Calculated properties

* tetragonal Fe4CoNi3 (P4mm, tetragonal): LAK net magnetic moment μ 1.9 μB per atom
* ZnGeS3 (R-3): N12-SX theoretical minimum vertical band gap 2.162 eV
* tetragonal MgLa2CoAu (P4/mmm, tetragonal): MACE-MPA-0 (machine-learned potential) B0 43 GPa
* cubic NbMoRuNi (F-43m, cubic): DFT-LDA mean density of states in a window of roughly ±0.2 eV centred on EF 1.375 states/eV per atom, avg. Fermi velocity vF 2.195 10⁵ m/s
* hexagonal InSeBr (indium selenide bromide) (P63mc, hexagonal): PET-OMAD-S+D3(BJ) (machine-learned potential) (remark: doubtful: the cell is unstable against strain in DFT) B0 31 GPa
* orthorhombic AgC2N3 (silver dicyanamide) (Pnma, orthorhombic), (100)-plane biaxial strain: -1.2%: DFT (PBEsol) (remark: doubtful) conduction-band effective mass 0.66 m_e
* trigonal InGa7Se7S (P3m1, trigonal), 3 GPa: HSE06@PBE theoretical electronic band gap 1.5 eV
* monoclinic Ti4CoNiAl5 (Pm, monoclinic), (010)-plane biaxial strain: -1%: HSE06 hybrid DFT cell volume per atom 15 Å³/atom